Simulation summary

compound; case; method; remark; theoretical mean energy of the lowest Bi p level in the gap (above the valence band edge) [eV]; theoretical bottom of the lowest Bi p level in the gap (above the valence band edge) [eV]; theoretical top of the lowest Bi p level in the gap (above the valence band edge) [eV]; filling of the lowest Bi p level in the gap [%]; share on Bi of the lowest Bi p level in the gap [%]
GaN (P63mc) at a doping level of 2.7×10²¹ cm⁻³ (6.25% substitution of N by Bi); periodic dopants in charge state q = 0, undoped lattice parameters from r2SCAN, w/o SOC; HSE06 on r2SCAN geometries; not checked against measurements; 1.04; 0.59; 1.40; 100; 36